{"compound": "low-density amorphous structure of InGaZnO4 at 5.24 grams per cubic centimetre", "system": "O atom (bonded to 2 In, 1 Ga and 1 Zn; 3.58 Å from the defect) at an O vacancy holding two H (charge 0; as two H on metals; the missing O was bonded to 2 Ga and 2 Zn; nearest metals Ga at 1.8 Å, Zn at 2.1 Å, Ga at 2.7 Å, Zn at 2.7 Å and Zn at 3.6 Å)", "method": "HSE06 on r2SCAN geometries", "remark": "such values missed their lab check; a learned potential made the glass; includes a lasting rearrangement of the glass", "quadrupole coupling C_Q of ¹⁷O [MHz]": 2.94}